cubic K₂TaBr₆ (Fm-3m)
functional: r²SCAN
calculated bandgap energy: 0.00 eV

orthorhombic LaTaO₄, -1.5% axial strain in the [100] direction
functional: SevenNet-0+D3(BJ) (machine-learned potential)
E_strain: 2.776 meV atom⁻¹
uniaxial stress (tension positive): -4.281 GPa

Cr4ZrSe8 (P-3m1), spins alternating (10-10) planes
functional: GGA-PBEsol
magnetization M: 0.01 μB/atom

delafossite AgInO₂ (R-3m)
functional: r²SCAN
calculated bandgap energy: 0.70 eV
experiment: band gap 1.92 eV (α, delafossite)

delafossite PdCoO₂, [1-100], [0001] shear strain component = +4.5%
functional: r²SCAN-L
density of states N(E) averaged over approximately E_F ± 0.2 eV: 0.152 states/eV per atom
mean magnitude of the group velocity on the Fermi surface: 5.513 10⁵ m/s

monoclinic C₁₀H₆Tl₂F₄N₄ (C2/m)
functional: LDA
electron band mass: 2.06 mₑ

tetragonal Cr₂FePt₉ (P4/mmm)
functional: PET-OMat-S (machine-learned potential)
bulk modulus: 183 GPa

hexagonal LaIrZn (P-62m)
functional: r²SCAN
density of states N(E) averaged over approximately E_F ± 0.2 eV: 0.453 states/eV per atom